r²SCAN+rVV10 run on otherwise clean mixed-dimer GaP(001)-(2×4) surface, reaction AsH3(g) + CH3* → AsH2* + CH4(g) (exchange with a surface group; the molecule's H atom bonds to the surface group's C atom, and the rest of the molecule stays on the surface) at a surface Ga atom, neighbouring P atom carrying H, lateral cell area 2.36 nm² finished: ZPE(TS) − ZPE(adsorbed state) = -0.08 eV, ZPE correction to the apparent activation barrier, measured from the separated reactants = -0.03 eV, zero-point vibrational energy (ZPVE) correction to the adsorption energy of the reactant before it reacts = 0.05 eV, ZPE(separated products) − ZPE(separated reactants) = 0.06 eV
rev-vdW-DF2 on r²SCAN+rVV10 geometries run on single Ga atom on free-standing monolayer 1H-MoTe₂ with a single Mo vacancy (remark: the same calculation in r2SCAN+rVV10 missed its lab check) finished: E_ads at the most favorable site, referenced to the isolated atom, positive for binding = 3.56 eV, energy at the most stable site relative to an adatom on the pristine sheet = -2.33 eV
r2SCAN meta-GGA run on alpha-Al2O3 (R-3c), Mo on Al's site, net spin 0 μB at charge +3 and 1 μB at charge +2 finished: ΔQ (+3/+2) = 1.15 amu^½ Å, largest atomic displacement between the +3 and +2 charge states = 0.11 Å
optB88-vdW on rev-vdW-DF2 geometries run on bare Al(111) surface, ordered monolayer of the thiol C8H18S (R-SH → RS* + ½ H2, R = octyl), 1-molecule cell, 3.63 molecules/nm² (remark: not checked against measurements; a thicker slab binds a little more weakly) finished: reaction energy per molecule relative to the uncoated surface and gas-phase molecules (negative = favorable) = -2.13 eV
DFT (PBEsol) run on lattice diffusion of H in Cu (remark: the same calculation in r2SCAN missed its lab check) finished: diffusion barrier of interstitial H = 0.40 eV
r2SCAN meta-GGA run on Si vacancy with added H near the interface of Si₄O₅N₂ on Si(001), at a depth of 1.0 Å in the Si from interface 1 (remark: one site in one model; the defect moves or rebonds away from this site; not checked against measurements) finished: energy cost of moving the bound H to an interstitial site 5.5 Å into the Si when the Fermi level lies at the Si conduction band minimum (CBM) = 2.20 eV
HSE06 ΔSCF on r²SCAN+rVV10 geometries run on Si(100)-(2×1), with one Cl on each dimer atom, S atom (in Cl2S, which has no bond to the surface; bonded to 2 Cl) of reacted SOCl2 (split into Cl2S (with no bond to the surface) and O (on Si)), coverage 0.85 per nm² (remark: not checked against measurements; other products may be lower; less sure, as electrons probably drifted into a level that the hole pulls down) finished: shift in sulfur 2p3/2 binding energy from that of sulfur bonded to O and 2 Cl in SOCl₂ vapour = -4.26 eV
HSE06 hybrid DFT run on cubic scandium oxide (Ia3̄, No. 206), N-on-O substitution neighboring a Zr-on-Sc substitution, most stable geometry for each charge state (remark: its two charges lie on unlike sites or axes; not checked against measurements) finished: transition level ε(0/-2) measured from the VBM = 5.48 eV, d(ET − EV)/dp, 0/-2 level = 20 meV/GPa, d[EC − ε(0/-2)]/dP = -12 meV/GPa
LAK on r²SCAN geometries run on β-Ga₂O₃ (space group C2/m) doped with 3.2×10²¹ cm⁻³ Ti (8.33% substitution on the Ga sublattice), ordered array of neutral impurities, 6 nearest-neighbor O, pure host's r2SCAN lattice, spin-orbit coupling neglected (remark: not checked against measurements) finished: calculated average majority-spin in-gap impurity band energy relative to the VBM = 3.49 eV, calculated offset from the valence band maximum to the bottom of the majority-spin in-gap dopant band = 3.36 eV, calculated upper limit of the majority-spin band of impurity gap states above the valence-band maximum (VBM) = 3.56 eV, electron occupancy of the in-gap impurity band in the majority-spin channel = 100 %, Ti site-projected character of the majority-spin impurity band (IB) within the bandgap = 89 %, weight of the majority-spin in-gap impurity band on the neighbors of Ti = 5 %
HSE06 hybrid DFT run on S on Si's site near the interface of pseudomorphic Si0.75Ge0.25 on Si(001), 2.1 Å into the Si0.75Ge0.25 from interface 1, at a site bonded to 4 Si (remark: one site in one model; this method missed its lab check) finished: Et − Ev (+1/0), Si = 0.95 eV, distance of the (+1/0) trap level below EC of Si = 0.18 eV
DD-PBE0 + transition-state theory with r²SCAN prefactors run on interstitial hydrogen in amorphous indium gallium zinc oxide (In:Ga:Zn = 3:1:2) (remark: a learned potential made the glass; the activation energy is too high, to judge by measurements) finished: standard deviation among samples of the activation energy of the defect diffusivity D, charge +1, 100 to 400 °C = 0.18 eV
optB88-vdW on rev-vdW-DF2 geometries run on bare NiAl(110) surface, ordered monolayer of the carboxylic acid C13H23F3O2 (R-COOH → RCOO* + ½ H2, R = 12,12,12-trifluorododecyl), 1-molecule cell, 2.89 molecules/nm² (remark: not checked against measurements; noisy by about 0.05 eV) finished: substrate work function before coating = 4.90 eV
HSE06 on r²SCAN geometries run on a-InGaZnO (In:Ga:Zn = 4:1:1), In atom (bonded to 6 O; 3.83 Å from the defect) at an O vacancy (charge +2; the missing O was bonded to 3 In and 2 Zn; nearest metals In at 2.3 Å, Zn at 2.5 Å, In at 2.5 Å, Zn at 2.5 Å and In at 2.6 Å) (remark: such values missed their lab check, which had only other elements; a learned potential made the glass; includes a lasting rearrangement of the glass; the sign means little, as η is near 1) finished: ¹¹⁵In nuclear quadrupole coupling constant (C_Q) = 160 MHz
r2SCAN meta-GGA run on zirconium disilicide (ZrSi₂) (Cmcm, No. 63), suspended (110)-oriented film, 0.84 nm in thickness,, 14 atomic layers, symmetric Si termination, as-cut d12 = 0.37 Å to the subsurface Si layer, T = 300 K, I ∥ [11̄0] (remark: not checked against measurements) finished: Sharvin conductance per unit width = 2.64 G₀/nm, ballistic conductance per unit area = 0.245 ×10¹⁵ S/m², ballistic conductance per area normalized to the bulk value = 1.09, CRTA conductivity divided by the bulk value at identical τ = 0.592
r2SCAN meta-GGA run on Mg-doped Ge (Fd-3m, 3.4×10²⁰ cm⁻³, 0.781 at.% substitutional Mg), periodically repeated neutral dopants, lattice constants fixed at the undoped r2SCAN values, no SOC, L-point conduction band edge (remark: not checked against measurements; the band is ill-defined at some k-points; the mass is rough, as the band is strongly mixed) finished: carrier group velocity at the Fermi surface divided by that of the pristine host band, corrected for the array's zone folding = 0.84
r2SCAN meta-GGA run on diamond-cubic germanium, substitutional Ta, q = +1, Ta displaced from the lattice site on relaxation, similar to a vacancy–interstitial complex finished: d(Ta–Ge) for the 10th closest Ge atom among the neighbours of Ta and of its initial site = 4.43 Å, k_stretch(Ta–Ge) for the 10th closest Ge to Ta among those adjacent to it or to its initial site = 0.3 eV/Å²